First-principles data

wurtzite InP (No. 186), (11-20) surface plane, thickness t = 6.3 Å by GGA-PBE -> CBM depth below vacuum 4.17 eV [observed: InP (F-43m): electron affinity 4.35 eV]
Sc2InN3 (P-3m1), S substituting for N (next to 3 In and 3 Sc), 1 in 12 by GGA-PBE -> lattice constant a 3.288 Å, lattice parameter c 8.031 Å, mean dopant–neighbour distance over the 6 closest atoms 2.481 Å, volume change per atom 4.485 %
Ag, (001) film, t ≈ 10 Å, outermost Ag atoms replaced with Fe by r²SCAN -> net magnetic moment μ 1.25 μ_B/atom
InCdScC2 (No. 115) by PBEsol0 -> calculated energy band gap 1.63 eV
CaMnCoP2 (I-4m2), (100) surface, 5.7 Å film by rev-vdW-DF2 (remark: doubtful: it includes the strain energy of another functional's geometry) -> specific surface energy 2.03 J/m^2
zinc-blende AlSb by GGA-PBE -> aggregate compressional wave velocity VP 4.679 km/s, speed of sound (shear waves, polycrystal) 2.703 km/s, θD from elastic constants 286.5 K [observed: longitudinal speed of sound 4.91 km/s, transverse speed of sound 2.84 km/s, Debye temperature 292 K (referred to 0 K)]
Ga4Sb3P (No. 215), Sn incorporated on the Sb sublattice, dopant: Sn, 8.33% by GGA-PBEsol (remark: doubtful) -> near-Fermi-level density of states (DOS, window half-width ≈ 0.4 eV) 0.132 states/eV per atom
NiMnCl4, In incorporated on the Mn sublattice in a sheet, dopant: In, 25% by r2SCAN+rVV10 -> net spin magnetic moment per cell 22 μB, largest local spin magnetic moment μ_spin 4.386 μB
cubic Ag2O (Pn-3m), (111) surface, 5.4 Å film by GGA-PBEsol -> specific surface energy 0.62 J/m^2
Cd2SSe (No. 31) by r²SCAN -> mean atomic volume 27.1 Å³/atom
Ru2CoHf3B3 (No. 38) by SevenNet-0 (machine-learned potential) -> compression modulus 219 GPa
GaIn4As2Sb3 (No. 8), Al incorporated on the In sublattice (site 3 of 4), 1/12 substitution by r²SCAN -> lattice constant a 14.65 Å, b-axis length 4.431 Å, lattice parameter c 10.87 Å, mean dopant–neighbour distance over the 4 closest atoms 2.625 Å, volume change per atom -1.521 %
Zr6Ba2BCl17 (No. 87), S incorporated on the Cl sublattice (site 4 of 4), 1/17 substitution by GGA-PBE (remark: doubtful: it includes the strain energy of another functional's geometry) -> energy of substitution 1.87 eV
Cs4Ag2SbBi (No. 38) by HSE -> calculated energy band gap 1.46 eV
InZn2AgSe4 (No. 42) by PBE+D3 -> calculated energy band gap 0.47 eV
SnFe3 (No. 225), (110) surface plane, thickness t = 8.4 Å by r²SCAN (remark: doubtful: it includes the strain energy of another functional's geometry) -> specific surface energy 1.27 J/m^2